First-principles data

At the SevenNet-l3i5 (machine-learned potential) level, a neutral S vacancy (site 2 of 2) in Zn4S2SeTe [R3m] (32-atom cell, from the pure elements) shows a ΔE_f of 3.58 eV. According to PET-OMat-S (machine-learned potential), a neutral Te vacancy (VTe) (6-fold site) in a sheet of Sc₂SeTe₂ (supercell size: 35 atoms, reference: pure elements) has a ΔE_f of 3.23 eV. According to PBEsol, a neutral Fe vacancy in L10 NiFe [P4/mmm] (32-atom cell, Fe-rich) has a ΔE_f of 2.04 eV. According to PBEsol, a neutral Pb-on-Se antisite in Pb3S2Se [Immm] (30-atom cell, from the pure elements) (remark: doubtful) has a ΔE_f of 2.69 eV.